MACE-MPA-0 (machine-learned potential) run on tetragonal EuIr2Ge2 (space group I4/mmm, No. 139) finished: E_f = -0.7 eV per atom